Computed values

Ag on Ga's site in GaAl7N8 (Cm) (an ordered alloy) was studied in DD-RSH-CAM, where its nearest-neighbour Ag–N distance, charge state +4 equals 2.14 Å, its off-center distance of the Ag dopant, charge state +4 equals 0.74 Å, its nearest-neighbour Ag–N distance, charge state +1 equals 2.15 Å, its off-center distance of the Ag dopant, charge state +1 equals 0.00 Å, its nearest-neighbour Ag–N distance, charge state 0 equals 2.13 Å and its off-center distance of the Ag dopant, charge state 0 equals 0.08 Å.